Simulation summary

Formula & Symmetry & System & Theory & Remark & D(E) averaged from about 0.4 eV below to about 0.4 eV above E$_{F}$ [states/eV per atom] \\
\hline
Ca$_{2}$Pt$_{3}$AlGe$_{4}$ & #115 & neutral Pt-site vacancy (4-fold site), 30-site supercell & r²SCAN-L & - & 0.400 \\
Sc$_{3}$Pd$_{4}$Ag & #166 & Ni-for-Pd substitution (next to 3 Ag, 6 Pd and 5 Sc), site fraction 1/16 & WC & - & 0.607 \\
Nb$_{2}$C & #164 & Sb-for-Nb substitution, site fraction 1/18 & HISS & - & 0.239 \\
MgNi$_{4}$Zn & #216 & - & HSE12s & - & 0.585 \\
Mg$_{8}$Pd$_{2}$Sn$_{3}$ & #65 & - & optB86b-vdW & - & 0.332 \\
NiAs-type SnCu & - & Re-for-Sn substitution, site fraction 1/16 & DFT-PBEsol & - & 0.416 \\
Pt$_{4}$Cu$_{2}$Al$_{9}$ & #156 & - & OFR2 & - & 0.198 \\
θ-Al$_{2}$Cu & #140 & Mg-for-Cu substitution, dopant: Mg, 12.5% & hybrid DFT (HSE06) & doubtful: the k-mesh, or the interpolation on it, may be too coarse & 0.285 \\